the gas-phase reaction AlH2Br → AlH + HBr by ωB97M-V//PBE0-D3(BJ) (remark: not checked against measurements) → ΔH‡_298K for a single step 282.7 kJ/mol, single-step barrier height in Gibbs free energy at 298 K and 1 bar 279 kJ/mol, single-step barrier height in Gibbs free energy at 500 K and 1 bar 277 kJ/mol, single-step barrier height in Gibbs free energy at 700 K and 1 bar 275 kJ/mol
exchange reaction IrCl3(g) + Zn(C2H5)2(g) → Ir(C2H5)Cl2(g) + Zn(C2H5)Cl(g) by r2SCAN-D4//ωB97X-D3(BJ) (remark: not checked against measurements; strong spin-orbit coupling is left out) → ΔH‡ (298 K, triplet path, vs. separated reactants) -63.0 kJ/mol
gas-phase reaction SiH3(NSi2H6) → SiH(NSi2H6) + H2, NSi2H6: disilylamido by CCSD(T)//PBE0-D3(BJ) (remark: the same calculation in ωB97M-V missed its lab check) → ΔH‡_298K for a single step 258.5 kJ/mol
gas-phase reaction Co(acac)2 → Co(acac)(CH3) + CH3C(O)CHCO, acac: acetylacetonate by optB88-vdW//PBE0-D3(BJ) (remark: the same calculation in ωB97M-V missed its lab check on main-group barriers; the saddle lies below the separated products; a bond opens before this saddle, over an unknown barrier) → activation enthalpy ΔH‡ at 298 K, one step 206.7 kJ/mol
the gas-phase reaction Sn(tBu)(NMe2)3 + HF → Sn(tBu)F(NMe2)2 + HNMe2 by ωB97M-V//PBE0-D3(BJ) (remark: not checked against measurements; the reactants first form a complex; the barrier from the reactants' complex may be much higher) → apparent enthalpy barrier of the single step at 298 K, relative to infinitely separated reactants -62.5 kJ/mol, ΔG‡ (298 K, 1 bar), one step, relative to separated reactants -16 kJ/mol, ΔG‡ (500 K, 1 bar), one step, relative to separated reactants 15 kJ/mol, ΔG‡ (700 K, 1 bar), one step, relative to separated reactants 47 kJ/mol
the gas-phase reaction Zn(C2H5)(dmap) → ZnH(C2H5) + CH3N(CH3)CH2C(CH3)O, dmap: 1-dimethylamino-2-propoxide by ωB97M(2)//PBE0-D3(BJ) (remark: the same calculation in ωB97M-V missed its lab check on main-group barriers; the saddle lies below the separated products) → activation enthalpy ΔH‡ at 298 K, one step 146.6 kJ/mol
gas-phase reaction Ga(OtBu)3 + HF → GaF(OtBu)2 + tBuOH by ωB97M(2)//ωB97M-V (remark: not checked against measurements; the saddle lies below the separated products; the reactants first form a complex; the barrier from the reactants' complex may be much higher) → apparent enthalpy barrier of the single step at 298 K, relative to infinitely separated reactants -44.9 kJ/mol
the gas-phase reaction SiH3(vinyl) → SiH2 + C2H4 by ωB97M(2)//PBE0-D3(BJ) (remark: not checked against measurements) → ΔH‡_298K for a single step 285.7 kJ/mol
gas-phase reaction TeHF → Te + HF by ωB97M-V//PBE0-D3(BJ) (remark: not checked against measurements; spin-contaminated; the products need a change of spin) → ΔH‡_298K for a single step 186.3 kJ/mol, single-step barrier height in Gibbs free energy at 298 K and 1 bar 186 kJ/mol, single-step barrier height in Gibbs free energy at 500 K and 1 bar 186 kJ/mol, single-step barrier height in Gibbs free energy at 700 K and 1 bar 187 kJ/mol
exchange reaction Ga(CH3)3(g) + SiH(CH3)3(g) → GaH(CH3)2(g) + Si(CH3)4(g) by PBE0-D3(BJ)//ωB97X-D3(BJ) (remark: not checked against measurements) → activation enthalpy at 298 K relative to the separated reactants on the singlet surface 104.7 kJ/mol
the gas-phase ligand exchange Si(OCH3)4 + SiH2Cl2 → SiCl(OCH3)3 + SiH2ClOCH3 by ωB97M-V//ωB97X-D3(BJ) (remark: not checked against measurements; part of the path wasn't followed, so the barrier may be higher) → activation enthalpy at 298 K relative to the separated reactants on the singlet surface 79.3 kJ/mol
gas-phase reaction HCl + cyclo[OSiH2OSiH2] → HOSiH2OSiH2Cl, second reactant: a molecular model of a siloxane ring of two Si; surface modeled: silica by r2SCAN-D4//ωB97X-D3(BJ) (remark: not checked against measurements; part of the path wasn't followed, so the barrier may be higher) → activation enthalpy at 298 K relative to the separated reactants on the singlet surface 24.8 kJ/mol
the gas-phase silylation Rh(CH2CHCH2)3 + Si2H6 → Rh(CH2CHCH2)2(SiH3) + SiH3CH2CHCH2 by PW6B95-D3(BJ)//ωB97X-D3(BJ) (remark: not checked against measurements) → activation enthalpy at 298 K relative to the separated reactants on the singlet surface 36.7 kJ/mol
the gas-phase silylation Si(CH3)4 + Si2H6 → CH3Si(CH3)2SiH3 + SiH3CH3 by ωB97M-V//ωB97X-D3(BJ) (remark: not checked against measurements) → activation enthalpy at 298 K relative to the separated reactants on the singlet surface 343.2 kJ/mol
gas-phase reaction Ru(C2H5)Cp(CO)2 + SiF(OSiH3)3 → RuCpF(CO)2 + Si(OSiH3)3(CH2CH3), second reactant: a molecular model of a fluoride; surface modeled: silica by ωB97M-V//ωB97X-D3(BJ) (remark: not checked against measurements; part of the path wasn't followed, so the barrier may be higher) → activation enthalpy at 298 K relative to the separated reactants on the singlet surface 181.8 kJ/mol
gas-phase silylation Si(CH3)3(N(CH3)2) + SiH4 → CH3Si(CH3)2SiH3 + HN(CH3)2 by ωB97M-V//ωB97X-D3(BJ) (remark: not checked against measurements) → activation enthalpy at 298 K relative to the separated reactants on the singlet surface 188.4 kJ/mol
the gas-phase abstraction SiH(N(CH3)2)3 + OH → Si(N(CH3)2)3 + H2O by ωB97M-V//ωB97X-D3(BJ) (remark: this method missed its lab check on activation energies) → H(TS) − H(separated reactants) at 298 K on the doublet (S = 1/2) surface -14.8 kJ/mol
oxidative addition IrCl(CO)2(g) + SiH2Cl2(g) → Ir(SiH2Cl)Cl2(CO)2(g) by CCSD(T)//ωB97X-D3(BJ) (remark: the same calculation in ωB97M-V missed its lab check on activation energies; its basis overbinds saddles with such heavy atoms, so the barrier is probably too low) → activation enthalpy at 298 K relative to the separated reactants on the singlet surface -30.3 kJ/mol
gas-phase reaction Ru(hfac)2(CO)2 + H2 → RuH(hfac)(CO)2 + Hhfac, hfac: hexafluoroacetylacetonato by r2SCAN-D4//ωB97M-V (remark: not checked against measurements; the saddle lies below the separated products; oxidative addition wasn't searched) → apparent enthalpy barrier of the single step at 298 K, relative to infinitely separated reactants 70.8 kJ/mol
the gas-phase reaction Y(iPr-amd)3 + H2O → Y(OH)(iPr-amd)2 + HiPr-amd, iPr-amd: N,N'-diisopropylacetamidinato by r2SCAN-D4//PBE0-D3(BJ) (remark: not checked against measurements; the saddle lies below the separated products; the reactants first form a complex; the barrier from the reactants' complex may be much higher) → apparent enthalpy barrier of the single step at 298 K, relative to infinitely separated reactants -59.8 kJ/mol
gas-phase reaction Si(OEt)4 + H2O → Si(OH)(OEt)3 + EtOH by CCSD(T)//PBE0-D3(BJ) (remark: not checked against measurements; the barrier from the reactants' complex may be much higher) → apparent enthalpy barrier of the single step at 298 K, relative to infinitely separated reactants 90.1 kJ/mol
the gas-phase oxidative addition MoCp2 + CH4 → MoH(CH3)Cp2 by PBE0-D3(BJ)//ωB97X-D3(BJ) (remark: the same calculation in ωB97M-V missed its lab check on activation energies) → ΔH‡ (298 K, triplet path, vs. separated reactants) 158.4 kJ/mol
gas-phase reaction SiMe3(NHMe) → SiHMe3 + HN=CH2 by CCSD(T)//PBE0-D3(BJ) (remark: not checked against measurements) → ΔH‡_298K for a single step 340.7 kJ/mol
gas-phase reaction BMe3 + H2S → BMe2(SH) + CH4 by ωB97M-V//PBE0-D3(BJ) (remark: not checked against measurements; the barrier from the reactants' complex may be much higher) → apparent enthalpy barrier of the single step at 298 K, relative to infinitely separated reactants 95.3 kJ/mol, ΔG‡ (298 K, 1 bar), one step, relative to separated reactants 145 kJ/mol, ΔG‡ (500 K, 1 bar), one step, relative to separated reactants 177 kJ/mol, ΔG‡ (700 K, 1 bar), one step, relative to separated reactants 207 kJ/mol